{"formula": "unsupported (110) nanosheet comprising 6 cationic layers of t-HfO₂ (P42/nmc)", "case": "2 adsorbed HF per face per 26 Å² surface unit cell, indices based on a 3.6 × 3.6 × 5.2 Å unit cell", "xc": "r²SCAN+rVV10", "remark": "not checked against measurements; it may have no barrier to the lower form; only metastable", "mean cation q_Bader (cation layer 1 from the surface, two-face average) [e]": 2.73, "mean cation q_Bader (cation layer 2 from the surface, two-face average) [e]": 2.66, "mean cation q_Bader (cation layer 3 from the surface, two-face average) [e]": 2.67}
{"formula": "a free-standing (101) film of 8 cation layers cut from polar orthorhombic (Pca21) ZrO2", "case": "polar axis c, with 1 × (O replaced by NH) on each face per 37 Å² cell", "xc": "r²SCAN+rVV10", "remark": "not checked against measurements; it may have no barrier to the lower form; only metastable", "mean cation q_Bader (cation layer 1 from the +P face) [e]": 2.56, "mean cation q_Bader (cation layer 2 from the +P face) [e]": 2.64, "mean cation q_Bader (cation layer 3 from the +P face) [e]": 2.68, "mean cation q_Bader (cation layer 4 from the +P face) [e]": 2.68, "mean cation q_Bader (cation layer 5 from the +P face) [e]": 2.68, "mean cation q_Bader (cation layer 6 from the +P face) [e]": 2.69}
{"formula": "vacuum-separated Hf₀.₅Zr₀.₅O₂ (111) slab containing 5 cation planes and constructed from the non-centrosymmetric orthorhombic structure (space group Pca2_1)", "case": "polar c axis, layer-by-layer Hf/Zr ordering, NH₂⁻ and H⁺ adsorbed on the positive and negative faces respectively, each at 1 per 45 Å²", "xc": "r²SCAN+rVV10", "remark": "not checked against measurements", "mean cation q_Bader (cation layer 1 from the +P face) [e]": 2.63, "mean cation q_Bader (cation layer 2 from the +P face) [e]": 2.67, "mean cation q_Bader (cation layer 3 from the +P face) [e]": 2.67, "mean cation q_Bader (cation layer 4 from the +P face) [e]": 2.68, "mean cation q_Bader (cation layer 5 from the +P face) [e]": 2.65}